Calculated properties

compound, system, functional, remark, "peak energy shift ΔE_peak vs. the clean surface (proposed path, gas-referenced energies) [eV]"
dissociation of adsorbed Mo((CH3)3CN)2Cl2 into Mo((CH3)3CN)2Cl* plus Cl* on molybdenum ((110) facet) preloaded with 24.0 B per square nanometre, slab cell with a surface area of 1.75 nm², r²SCAN+rVV10//rev-vdW-DF2, "the same calculation in rev-vdW-DF2 missed its lab check on clean surfaces' barriers; the barrier may be far too high, as the path may not begin at the reactant's lowest pose; the search may have missed a lower arrangement of the layer; no saddle was found on the path; the clean surface's value is doubtful", 3.55